DFT results

Task: estimate the HSE06 result for SrHg2 in Cmmm, orthorhombic (remark: doubtful: the cell's symmetry or starting geometry may have kept it from a lower structure).
Answer: density of states within about 0.4 eV of the Fermi level 0.521 states/eV per atom

Q: What does WC give for HfCuAl2 in C2/m?
A: The density of states within about 0.4 eV of the Fermi level is 0.379 states/eV per atom.

Task: estimate the PBEsol result for Au4InPd7 in P-43m, cubic.
Answer: density of states within about 0.4 eV of the Fermi level 1.202 states/eV per atom and highest zone-centre vibration of the computed cell 199.1 cm⁻¹

Task: estimate the r2SCAN result for HfMn2Cu2Zn in Imm2, orthorhombic.
Answer: density of states within about 0.4 eV of the Fermi level 0.753 states/eV per atom and highest zone-centre vibration of the computed cell 356.5 cm⁻¹

Task: estimate the AM05 result for CaCu2In in Pmma.
Answer: density of states within about 0.4 eV of the Fermi level 0.423 states/eV per atom

Task: estimate the PBEsol result for TiMo2Ga9 in Fmmm, orthorhombic.
Answer: density of states within about 0.4 eV of the Fermi level 0.415 states/eV per atom

Task: estimate the r2SCAN result for HfZr3Ga4Sb4 in I4mm, tetragonal.
Answer: density of states within about 0.4 eV of the Fermi level 0.603 states/eV per atom

Q: What does r²SCAN+SOC give for TaIn2 in P4/mmm, tetragonal?
A: The density of states within about 0.4 eV of the Fermi level is 0.388 states/eV per atom.

Q: What does r2SCAN give for NbOsRh2 in C2/m, monoclinic?
A: The density of states within about 0.4 eV of the Fermi level is 0.669 states/eV per atom and the highest zone-centre vibration of the computed cell is 234.2 cm⁻¹.

Task: estimate the LDA result for CaMgSc4In6 in C2/m, monoclinic.
Answer: density of states within about 0.4 eV of the Fermi level 0.724 states/eV per atom

Q: What does r2SCAN give for HfMoGe in Pnma, orthorhombic?
A: The density of states within about 0.4 eV of the Fermi level is 0.416 states/eV per atom.

Task: estimate the WC result for Fe3Cd in Cmmm, orthorhombic (remark: doubtful: the cells may differ in a second way, such as a distortion that only some of them made, so their differences needn't come from the stated change).
Answer: density of states within about 0.4 eV of the Fermi level 0.847 states/eV per atom and spin polarisation near the Fermi level -44.77 %